DFT results

When a surface Ru atom (bonded to H, 6 Al and 4 Ru, and to C of the adsorbate; level with the adsorbate-free surface's top heavy atom; one of 2 alike) beside intact adsorbed CoCp2 on bare RuAl(110) (coverage 1.00 per nm²) is calculated with PBEsol ΔSCF on r2SCAN+rVV10 geometries (remark: its lab check passed, but had no case like this; partly dissociated, with a bond stretched by over 18%; at best metastable, as a reacted form is lower), the XPS chemical shift of Ru 3d5/2 from the substrate component is 0.28 eV.